First-principles data

At the GGA-PBE level, hexagonal tantalum niobium nitride TaNb<sub>2</sub>N<sub>3</sub> in P-6m2 (biaxial ε<sub>∥</sub> = +0.75%, (0001) plane) shows a density of states within about 0.2 eV of the Fermi level of 0.093 states/eV per atom. According to DFT-LDA, tetragonal Be-Ru-Pt compound Be<sub>2</sub>RuPt in P4/mmm (P = 2 GPa) has a density of states within about 0.2 eV of the Fermi level of 0.585 states/eV per atom. At the r²SCAN level, B2 CoAl in Pm-3m shows a density of states within about 0.2 eV of the Fermi level of 0.372 states/eV per atom and a mean Fermi velocity of 3.383 10⁵ m/s. At the PW91 level, rhombohedral ruthenium nickel silicide RuNiSi<sub>4</sub> in R-3m (P = 2.5 GPa) shows a density of states within about 0.2 eV of the Fermi level of 0.345 states/eV per atom. At the GGA-PBE level, monoclinic manganese molybdenum germanide MnMoGe<sub>2</sub> in P2<sub>1</sub> shows a density of states within about 0.2 eV of the Fermi level of 0.590 states/eV per atom, a spin polarisation near the Fermi level of 1.20 % and a largest spin moment on one atom of 2.511 μB. At the GGA-PBE level, trigonal cesium niobium fluoride Cs<sub>2</sub>NbF<sub>6</sub> in P-3m1 shows a density of states within about 0.2 eV of the Fermi level of 1.141 states/eV per atom. At the TPSS level, tetragonal indium gallium nitride InGaN<sub>2</sub> in P4/mmm (remark: doubtful) shows a density of states within about 0.2 eV of the Fermi level of 0.098 states/eV per atom. According to GGA-PBE, rhombohedral Cd2 Se1 Te1 in R-3m has a density of states within about 0.2 eV of the Fermi level of 0.302 states/eV per atom and a mean Fermi velocity of 4.250 10⁵ m/s. At the SCAN level, TiTaAl6 in C2/m shows a density of states within about 0.2 eV of the Fermi level of 0.312 states/eV per atom. According to r²SCAN, B2 MgEr has a density of states within about 0.2 eV of the Fermi level of 2.070 states/eV per atom, a mean Fermi velocity of 1.885 10⁵ m/s, a spin polarisation near the Fermi level of -46.94 % and a largest spin moment on one atom of 2.778 μB. At the GGA-PBEsol level, RuWO5 in I4mm (at 1.5 GPa) shows a density of states within about 0.2 eV of the Fermi level of 0.588 states/eV per atom, a spin polarisation near the Fermi level of -9.81 % and a largest spin moment on one atom of 0.351 μB. According to GGA-PBEsol, CuAl2-type Ta<sub>2</sub>Ni in I4/mcm has a density of states within about 0.2 eV of the Fermi level of 0.973 states/eV per atom. According to GGA-PBEsol, hexagonal tantalum molybdenum nitride TaMoN<sub>2</sub> in P-6m2 has a density of states within about 0.2 eV of the Fermi level of 0.437 states/eV per atom and a mean Fermi velocity of 4.937 10⁵ m/s. According to GGA-PBE, MoReTe4 in Cm has a density of states within about 0.2 eV of the Fermi level of 0.434 states/eV per atom. According to GGA-PBEsol, tetragonal As1 Li1 Se2 in P4/mmm (remark: doubtful) has a density of states within about 0.2 eV of the Fermi level of 0.158 states/eV per atom. At the GGA-PBE level, orthorhombic tin silicide Sn<sub>2</sub>Si<sub>3</sub> in Imm2 (lattice fixed to that of Ge<sub>2</sub>Si<sub>3</sub>) shows a density of states within about 0.2 eV of the Fermi level of 0.090 states/eV per atom.